SnNa3(2 1 3) surface (I4/mmm) by DFT-r2SCAN → E_surf 0.35 J m-2
BeMgO2(1 2 0) surface (Pna21) by DFT-r2SCAN → E_surf 1.39 J m-2
ZrSr7Si6O21 (R-3) by DFT-r2SCAN → shear modulus 43 GPa, tensile modulus 111 GPa
Sn2BaBr6 (P21/c) by HSE06+D3 → computed minimum direct energy gap 3.86 eV, computed band gap in the presence of spin-orbit coupling 3.70 eV, ρ_calc 5.07 g/cc, E_compound − E_competing phases 3 meV per atom